Calculated properties

BaGeF6 (space group R-3) / r2SCAN+rVV10 / calculated min. direct gap: 7.32 eV
In2CdGeN4 (space group P-42m) / HSE06 / calculated min. direct gap: 0.84 eV / calculated band gap in the presence of spin-orbit coupling: 0.84 eV
LaY7O12 (space group C2/c) / HSE06 / calculated min. direct gap: 5.64 eV / calculated band gap in the presence of spin-orbit coupling: 5.58 eV / ρ: 5.20 g/cm^3 / formation energy ΔEcp relative to the most competing phases: 13 meV atom⁻¹
Sr4GeS2 (space group I41/amd) / HSE06 / calculated min. direct gap: 0.87 eV / calculated band gap in the presence of spin-orbit coupling: 0.85 eV
Nd6CO7 (space group P312) / HSE06 (remark: 4f levels left out) / calculated min. direct gap: 1.25 eV
CaCuP (space group P63/mmc) / r2SCANh / calculated min. direct gap: 1.51 eV / ρ: 4.06 g/cm^3 / formation energy ΔEcp relative to the most competing phases: -142 meV atom⁻¹
MgPtO2(OH)2 (space group C2/c) / HSE06 / calculated min. direct gap: 4.23 eV
DyGeSe3 (space group R-3) / HSE06+D3 (remark: 4f levels left out) / calculated min. direct gap: 1.91 eV / calculated band gap in the presence of spin-orbit coupling: 1.78 eV
Sr4Al2Sb2Te3 (space group P63/mmc) / HSE06 / calculated min. direct gap: 1.33 eV / calculated band gap in the presence of spin-orbit coupling: 1.02 eV
MgBa2S3 (space group Pnma) / HSE06 / calculated min. direct gap: 3.24 eV / calculated band gap in the presence of spin-orbit coupling: 3.21 eV
tetragonal GeS2 (space group I-42d) / HSE06 / calculated min. direct gap: 3.83 eV
Nb2Sr2O7 (space group P4_12_12) / r2SCAN+rVV10 / calculated min. direct gap: 1.40 eV [measured: Nb2Sr2O7 (layered perovskite, Cmc21): band gap = 3.9 eV]
LuLaSe3 (space group P2_1/m) / HSE06 / calculated min. direct gap: 2.09 eV / calculated band gap in the presence of spin-orbit coupling: 1.54 eV
Y2LiSbO6 (space group R3) / HSE06 / calculated min. direct gap: 5.94 eV
PtGe2Te2I2Cl2 (space group P-3m1) / HSE06 / calculated min. direct gap: 1.30 eV / calculated band gap in the presence of spin-orbit coupling: 0.89 eV
W3V2O14 (space group P2_1/m) / r2SCAN+D4 / calculated min. direct gap: 1.49 eV
SiSe2 (space group I-42d) / r2SCAN+rVV10 / calculated min. direct gap: 2.82 eV
ThAsI (space group Pnma) / HSE06 / calculated min. direct gap: 1.23 eV
KGaP2 (space group P212121) / HSE06 / calculated min. direct gap: 2.57 eV / calculated band gap in the presence of spin-orbit coupling: 2.31 eV / ρ: 2.81 g/cm^3 / formation energy ΔEcp relative to the most competing phases: -10 meV atom⁻¹
La2BaSe4 (space group I-42d) / HSE06 / calculated min. direct gap: 2.60 eV / calculated band gap in the presence of spin-orbit coupling: 2.43 eV
AlRuFeNb (space group F-43m) / HSE06 / calculated min. direct gap: 0.77 eV / calculated band gap in the presence of spin-orbit coupling: 0.76 eV
Y3IrS6 (space group Ia-3) / HSE06 / calculated min. direct gap: 1.76 eV
Mg2K2Se2S (space group I-4m2) / HSE06 / calculated min. direct gap: 2.83 eV / ρ: 2.79 g/cm^3
beta-Si3N4 (space group P63/m) / HSE06 / calculated min. direct gap: 6.00 eV [measured: Si3N4 (γ, spinel, Fd-3m): band gap = 5.05 eV]